{"formula": "Al", "sg": "Fm-3m", "case": "free-standing 1.15 nm thick (111) film, 5 atomic layers, with 7.3 Cl atoms/nm² adsorbed in an ordered layer on the top face, 300 K, current along [10-1]", "xc": "RPBE on rescaled r2SCAN geometries", "remark": "not checked against measurements; the adsorbed atoms are so close that they probably repel and overlap", "ballistic conductance per unit width [G₀/nm]": 14.2, "Sharvin conductance per unit cross section GSh/A [×10¹⁵ S/m²]": 0.938, "ballistic conductance per unit area normalised by its bulk value": 0.651, "σ/σ_bulk (same constant τ)": 0.407, "G_bal/G_bal,clean along the same crystal direction": 0.701}
{"formula": "SiIOC(CH3)(CHC(CH3)(O)) adsorbed on Ru/Si-terminated CsCl-type RuSi(110)", "xc": "r2SCAN+rVV10//rev-vdW-DF2", "remark": "the same calculation in rev-vdW-DF2 missed its lab check", "formation energy relative to CH4(g), H2O(g), SiH4(g), HI(g) and H2(g) [eV]": 2.94}
{"formula": "a free-standing (100) film of 5 cation layers cut from polar orthorhombic (Pca21) Hf0.5Zr0.5O2", "case": "polar axis c, Hf and Zr in alternate planes, bare", "xc": "PBEsol on r2SCAN+rVV10 geometries", "remark": "not checked against measurements", "γ_surf (mean of both faces) [J m-2]": 1.53, "energy with respect to the bulk monoclinic (P21/c) phase [meV per cation]": 542.6, "bulk energy of the parent phase with respect to monoclinic P21/c bulk [meV per cation]": 55.2, "vacuum level on the side the polarization points toward minus that on the opposite side [eV]": -0.12}
{"formula": "amorphous InGaZnO4 (cooled at 270 K/ps)", "case": "Ga atom (bonded to 4 O and 1 H; to 4 O without the defect; 1.71 Å from the defect) at an O vacancy holding two H (charge +2; as one H on metal and a hydroxyl; the missing O was bonded to 1 In, 1 Ga and 2 Zn; nearest metals Ga at 1.8 Å, Zn at 2.1 Å, In at 2.3 Å, Zn at 2.5 Å and Zn at 3.3 Å)", "xc": "LAK on r2SCAN geometries", "remark": "such values missed their lab check; a learned potential made the glass", "⁷¹Ga quadrupole coupling C_Q (eQV_zz/h) [MHz]": 15.3}